Computed values

Crystal, Space group, System, expt., Theory, Remark, Result
tetragonal Zr3NbFe2, #123, on the lattice of Ti3NbFe2, -, r2SCAN+rVV10, -, density of states within about 0.2 eV of the Fermi level 0.524 states/eV per atom
Ta6PdPt, Pm-3, -0.8% uniaxial strain along [111], -, r2SCAN, -, "density of states within about 0.2 eV of the Fermi level 1.002 states/eV per atom; energy relative to the unstrained cell 0.751 meV/atom; uniaxial stress, positive in tension -1.732 GPa"
cubic Pu4SeS3, #221, +2.4% biaxial strain in the (001) plane, -, r2SCAN, -, "density of states within about 0.2 eV of the Fermi level 2.008 states/eV per atom; spin polarisation near the Fermi level 88.00 %; largest spin moment on one atom 5.513 μB; energy relative to the unstrained cell -31.09 meV/atom; mean in-plane stress, positive in tension 3.698 GPa"
trigonal BaFeGeO6, #149, on the lattice of BaRuGeO6, -, TASK, -, density of states within about 0.2 eV of the Fermi level 0.701 states/eV per atom; spin polarisation near the Fermi level 99.27 %; largest spin moment on one atom 2.937 μB
BaScIn2O6, R-3, -, -, r2SCAN, -, density of states within about 0.2 eV of the Fermi level 1.037 states/eV per atom
PbNiBiF, P4/nmm, -0.75% uniaxial strain along [001], -, WC, "doubtful: the k-mesh, or the interpolation on it, may be too coarse", density of states within about 0.2 eV of the Fermi level 0.642 states/eV per atom
CaCu5-type YCo5, -, -1% uniaxial strain along [11-20], "unstrained YCo5 (CaCu5 type, P6/mmm): ordered moment = 1.72 μB (for Co, 3g site, neutron diffraction)", AM05, -, density of states within about 0.2 eV of the Fermi level 1.588 states/eV per atom; spin polarisation near the Fermi level -73.63 %; largest spin moment on one atom 1.418 μB
hexagonal Ta4AuC2As, #187, "+1.6% biaxial strain in the (0001) plane, other dimensions held", -, optB86b-vdW, -, density of states within about 0.2 eV of the Fermi level 0.338 states/eV per atom
rhombohedral ZrMnZn3Hg, #160, "+2.4% uniaxial strain along [0001], other dimensions held", -, HSE12s, -, density of states within about 0.2 eV of the Fermi level 0.455 states/eV per atom; spin polarisation near the Fermi level -0.93 %; largest spin moment on one atom 4.495 μB
cubic TaRuCoGa, #216, "+2% biaxial strain in the (111) plane, other dimensions held", -, OFR2, -, "density of states within about 0.2 eV of the Fermi level 0.381 states/eV per atom; mean Fermi velocity 3.317 10⁵ m/s; spin polarisation near the Fermi level 97.91 %; largest spin moment on one atom 0.968 μB; energy relative to the unstrained cell 16.77 meV/atom; mean in-plane stress, positive in tension 10.11 GPa"
beta-Cr2N, #162, -1.6% uniaxial strain along [0001], -, optB86b-vdW, -, density of states within about 0.2 eV of the Fermi level 1.037 states/eV per atom
orthorhombic SrPdCoAl5, #44, -, -, PBEsol, -, density of states within about 0.2 eV of the Fermi level 0.484 states/eV per atom; shear modulus (Hill average) 43.90 GPa; Young's modulus (Hill average) 111.4 GPa; Poisson's ratio (Hill average) 0.269; longitudinal speed of sound in a polycrystal 5.555 km/s; transverse speed of sound in a polycrystal 3.124 km/s